Computed values

## amorphous Al2O3 (bare surface), etch step *AlF + HF(g) → *AlF-F + H (on 1 O) (HF splitting its H-F bond; once the site has reacted with 1 HF), at a site with one Al that starts bonded to F at 1.66, O at 1.71, O at 1.79 and O at 1.83 Å, 1.11 nm² cell
r²SCAN+rVV10 results
remark: one patch of a glass that a learned potential made
Al-F distance at the transition state (a bond that the reaction forms): 2.25 Å
F-H distance at the transition state (a bond that the reaction breaks): 1.10 Å
lower bound on the transition state's imaginary frequency: 252 cm-1